orthorhombic ZnCdMg2TeSe3 [Pmm2, no. 25]; DFT (LDA); mixing energy relative to Mg2CdZnTe4 and Mg2CdZnSe4 in the Pmm2 structure 8.093 meV/atom
orthorhombic ZnCdMg2Te2Se2 [Pmm2, no. 25]; PBEsol+U; mixing energy relative to Mg2CdZnTe4 and Mg2CdZnSe4 in the Pmm2 structure 19.21 meV/atom